DFT results

According to PBEsol, Sr₂HfTiO₆ (P4/mmm) has an enthalpy of formation of -3.3 eV/atom.